Computed values

hybrid DFT (HSE06) predicts that the V<sub>Ge</sub>-Bi<sub>Ge</sub> associate in Ge (at the measured lattice, charge 0, spin 1/2, about Cs symmetry, nucleus: Ge with 4 Ge at 2.45 to 2.46 Å, 4.18 Å from the atom with the most spin, mean of 2 alike) (remark: probably depends on the cell's size; sensitive to the k-mesh; rough, as it's sensitive to the k-mesh; the isotropic part lacks core polarization) has a principal ⁷³Ge hyperfine value (smallest in size) of -1.85 MHz, a principal ⁷³Ge hyperfine value (middle in size) of -2.02 MHz and a principal ⁷³Ge hyperfine value (largest in size) of -8.05 MHz.
hybrid DFT (HSE06) predicts that the V<sub>Si</sub>-Sn<sub>Ge</sub> associate in zinc blende SiGe (an ordered alloy, charge -1, spin 1/2, about Cs symmetry, nucleus: Ge with 3 Si at 2.40 to 2.46 Å and 1 Sn at 2.94 Å, 3.75 Å from the atom with the most spin) (remark: sensitive to the k-mesh; rough, as it's sensitive to the k-mesh; the isotropic part lacks core polarization) has a principal ⁷³Ge hyperfine value (smallest in size) of 34.1 MHz, a principal ⁷³Ge hyperfine value (middle in size) of 34.7 MHz and a principal ⁷³Ge hyperfine value (largest in size) of 39.6 MHz.
hybrid DFT (HSE06) predicts that the Y<sub>Ge</sub>-Al<sub>Ge</sub> associate in hexagonal GeO<sub>2</sub> (charge -1, spin 1/2, about C1 symmetry, nucleus: Ge with 4 O at 1.71 to 1.75 Å, 3.58 Å from the atom with the most spin) (remark: the isotropic part lacks core polarization) has a principal ⁷³Ge hyperfine value (smallest in size) of 1.82 MHz, a principal ⁷³Ge hyperfine value (middle in size) of 1.85 MHz and a principal ⁷³Ge hyperfine value (largest in size) of 1.95 MHz.